rev-vdW-DF2 gives hydrogen incorporated at one Si lattice site 0.5 Å beneath the Si-terminated (112) surface of MoSi2 (tetragonal) (H against the vacancy wall, formation of the vacancy counted) a height h of H above the top atoms of the bare surface of 0.21 angstrom, a distance of H from the ideal lattice position of 1.61 angstrom, a H–Si nearest-neighbour distance of 1.70 angstrom, a H–Mo nearest-neighbour distance of 1.91 angstrom, a Bader effective charge of H of -0.49 e and a max. host atom displacement of 0.15 angstrom.